Calculated properties

r2SCAN+rVV10 gives RuAl(110) + 1.0 N/nm² (adsorbed on the bare surface) (1.00 nm² supercell) (remark: from a provisional projection; r2SCAN+rVV10's magnetism here may be an artefact) a mean N-Ru ICOHP (added N bonded to 1 Al and 2 Ru) of -6.20 eV, a mean N-Ru bond order ICOBI (added N bonded to 1 Al and 2 Ru) of 0.98, a mean N-Al ICOHP (added N bonded to 1 Al and 2 Ru) of -4.77 eV and a mean N-Al bond order ICOBI (added N bonded to 1 Al and 2 Ru) of 0.53.